First-principles data

A substitutional Cd impurity at the Ag site (Cd_Ag) (12-fold site) in tetragonal Ag3Cu4 (I4/mmm) (1 out of 15) was studied in HSE06, where its DOS within ~0.4 eV of EF equals 0.231 states/eV per atom.
tetragonal Ti5Si3 (pentatitanium trisilicide) (I4/mcm) was studied in LDA, where its DOS within ~0.4 eV of EF equals 1.076 states/eV per atom.
Within r2SCAN, Au substituting for Sc in Sc2C (P-3m1) (1 in 18) is found to have a DOS within ~0.4 eV of EF of 0.646 states/eV per atom.
Within PBEsol, orthorhombic Al4CuIrNi2 (Pmm2) is found to have a DOS within ~0.4 eV of EF of 0.334 states/eV per atom.
A neutral Pt vacancy in PtAl4Si (P4/mmm) (24-atom cell) was studied in optB88-vdW, where its DOS within ~0.4 eV of EF equals 0.355 states/eV per atom.
Within PBEsol, monoclinic Co2CuNi4Pt3 (C2) is found to have a DOS within ~0.4 eV of EF of 1.254 states/eV per atom, a spin polarization P close to the Fermi level of -47.41 %, a maximum local spin moment of 1.817 μ_B and a ΔE_mix vs. Imm2 CoNi2Cu2 and Imm2 CoNi2Pt2 of -10.31 meV atom⁻¹.
Within HSE06, a substitutional Mo impurity at the W site (Mo_W) (next to 1 V and 7 W) in trigonal V2W7 (P-3m1) (1 out of 28) is found to have a DOS within ~0.4 eV of EF of 0.346 states/eV per atom.
A neutral Hf-site vacancy (V_Hf) (12-fold site) in tetragonal AuHf4Rh (P4/mmm) (calculated in a cell of 24 atoms) was studied in HSE06, where its DOS within ~0.4 eV of EF equals 0.630 states/eV per atom.